Calculated properties

With r²SCAN+rVV10//rev-vdW-DF2, we obtain for bond scission in cyclo[C(C(C)(CH3))CHCHC(CH3)CHCH]* that forms cyclo[C(C(C)(CH3))CHCHC(CH2)CHCH]* and an adatom of H on Ru(0001) (remark: the same calculation in rev-vdW-DF2 missed its lab check) an ETS − EIS, with the adsorbed reactant as initial state of 0.50 eV. Calculations on the dissociation of adsorbed CH3N(CH2)CH3 into adsorbed CH3N(CH2)CH2 and H on Mo(110) with rev-vdW-DF2 (remark: this method missed its lab check) yield an ETS − EIS, with the adsorbed reactant as initial state of 0.63 eV.